Calculations on an In vacancy near the interface of HfO2 on In-terminated InAs(001) (3.5 Å into the InAs from interface 2, the lower cation-terminated (001) face of InAs against HfO2, at a site bonded to 4 As) with HISS (remark: one site in one model; one charge is only metastable; not converged with the cell's size; the same calculation in HSE06 missed its lab check) yield an E(-1/-2) − E<sub>V</sub>, with E<sub>V</sub> of InAs of 1.03 eV.